| compound | symmetry | case | functional | remark | E_form [eV] |
|---|---|---|---|---|---|
| Zn7Ga3 | P-1 | neutral Zn-on-Ga antisite (10-fold site), 30-atom cell, Ga-rich | N12 | doubtful: it includes the strain energy of another functional's geometry | 0.11 |
| BeCd4SSe4 | R3m | neutral interstitial hydrogen, pure-element reservoirs, 40-atom supercell | r2SCAN+rVV10 | - | 2.22 |
| RuCo2Cu | P4/mmm | neutral missing copper atom, pure-element reservoirs, 32-atom supercell | DFT (PBEsol) | - | 1.90 |
| Al7P5As2 | R3m | neutral missing arsenic atom (site 1 of 2), pure-element reservoirs, 56-atom supercell | MACE-MPA-0 (machine-learned potential) | - | 3.13 |
| MgRuCo2C | P4/mmm | neutral magnesium-on-cobalt antisite defect, pure-element reservoirs, 30-atom supercell | MACE-MPA-0 (machine-learned potential) | - | 0.29 |
| Sc3Ir2Ga3 | P31m | neutral iridium-on-scandium antisite defect, pure-element reservoirs, 24-atom supercell | hybrid DFT (HSE06) | doubtful: it includes the strain energy of another functional's geometry | 0.97 |
| KNaAu2Se2 | Amm2 | neutral Au-on-K antisite, 24-atom cell, from the pure elements | mBEEF | doubtful: it includes the strain energy of another functional's geometry | 2.23 |
| ordered TaMoS3.5Te0.5 | P3m1 | neutral missing molybdenum atom (site 2 of 2), pure-element reservoirs, 36-atom supercell | r2SCAN+D3(BJ) | - | 6.30 |